Calculated properties

With r²SCAN, we obtain for FeGe53 in #216 a B0 of 70 GPa.
With r²SCAN, we obtain for SnCs2Te5 in #140 a heat of formation of -0.68 eV/atom.
Calculations on AlCuScLi in #216 with r²SCAN yield a ρ of 3.93 g/cm³, a decomposition energy ΔEd (compound minus competing phases) of -18 meV/atom, a cohesion energy of 3.66 eV/atom and a D(EF) of 0.08 per eV per atom.
Calculations on Sr3LaMg4 in P4/mmm with r²SCAN yield a ρ of 2.91 g/cm³, a decomposition energy ΔEd (compound minus competing phases) of 39 meV/atom, a cohesion energy of 2.08 eV/atom and a D(EF) of 0.85 per eV per atom.
With r²SCAN+rVV10, we obtain for the (30-2) surface of CdIn4Sb4Se in Cm an ionization potential (semilocal DFT) of 4.82 eV and a semilocal electron affinity χ = E_vac − EC of 4.44 eV.
With r²SCAN+rVV10, we obtain for Cu2B2SeS3 in #5 an average volume per atom of 14.6 Å³ per atom.
With PBEsol, we obtain for Ni3Sr in #166 a ρ of 7.32 g/cm³, a decomposition energy ΔEd (compound minus competing phases) of 50 meV/atom and a D(EF) of 0.80 per eV per atom.
Calculations on ZnCuAgGeTe4 in #82 with r²SCAN yield a G-modulus of 20 GPa and a Young's modulus (Y) of 54 GPa.
Calculations on CdTiB2O6 in #148 with HSE06 yield an average volume per atom of 10.1 Å³ per atom.
With HSE06, we obtain for RuBiO5 in #1 a theoretical VBM–CBM gap of 1.07 eV.
With r²SCAN, we obtain for the GaNdO3 (121) surface in #62 (remark: 4f levels left out) a VBM depth below vacuum of 6.55 eV.
Calculations on tilasite (CaMgAsO4F) with r²SCANh yield a net magnetic moment μ of 0.00 μB/atom.
Calculations on Ge2As2Se5 in #164 with HSE06+D3 yield an average volume per atom of 21.4 Å³ per atom.
Calculations on the Cu5Sm4P7 (101) surface in #121 with r²SCAN+rVV10 yield a surface energy γ of 1.15 J m⁻².
Calculations on La6Ir3Pt in P21/m with r²SCAN yield an average volume per atom of 29.2 Å³ per atom.
With r²SCAN, we obtain for a neutral vacancy on the oxygen sublattice (V_O) in Fe4Mn4CaBa7O24 in #160 a total magnetic moment change ΔM upon vacancy formation of 1.95 μ_B.